MnFe6 [C2/m], +1% uniaxial strain parallel to [010] by hybrid DFT (HSE06) (remark: not the ground state; doubtful: it relaxed to a cell whose proportions differ from the given one's by over 8%) → magnetic moment 3.16 Bohr magnetons per atom
CaNi2GeSi [P4/nmm] by MACE-MPA-0 (machine-learned potential) → shear modulus (VRH average) 42.72 GPa, Hill Young's modulus EH 112.2 GPa, elastic constant C11 169.6 GPa, elastic constant C12 47.93 GPa, elastic constant C13 81.14 GPa, elastic constant C33 142.9 GPa
Cu4Hg2SiGeS4Se4 [P1], biaxial ε∥ = -0.8%, (010) plane by hybrid DFT (HSE06) → calculated minimum direct energy gap 1.120 eV, strain energy 1.256 meV per atom, mean biaxial stress (tension positive) -1.101 GPa
Ti3NO2 [P-3m1] by r²SCAN+rVV10 → DOS within ~0.2 eV of EF 0.525 states/eV per atom